DFT results

Q: What does SevenNet-0 (machine-learned potential) give for trigonal RhCaO6Br (P312, No. 149)?
A: The wavenumber of the lowest-lying optical phonon at the Brillouin zone centre (negative if imaginary) is 106.5 cm⁻¹.

Task: estimate the HSE06 result for rhombohedral NiV3Nb2 (R-3m, No. 166).
Answer: calculated energy gap 0.00 eV

Task: estimate the HSE06 result for orthorhombic SnCsH (Ama2, No. 40) ([010], [100] shear strain component = +0.75%) (remark: without LO-TO splitting).
Answer: highest-frequency Γ mode without LO–TO splitting 1571 cm⁻¹

Task: estimate the HSE03 result for orthorhombic MoNbB2 (Amm2, No. 38).
Answer: volume per atom 10.7 Å³ per atom

Task: estimate the r2SCAN result for monoclinic Mg5CaSe6 (C2/m, No. 12) (at p = 2 GPa).
Answer: εs 15.5

Task: estimate the PBEsol result for Gd2BiO2 (I4/mmm) (-1% biaxial strain in the (001) plane).
Answer: lattice strain perpendicular to the (001) planes 0.698 %

Q: What does PBEsol give for Zr3N4 (Fd-3m)?
A: The heat of formation is -1.62 eV atom⁻¹.

Q: What does r2SCAN+D3(BJ) give for I8BrCl3 (P1) (remark: doubtful)?
A: The electron effective mass m* is 1.73 m_e.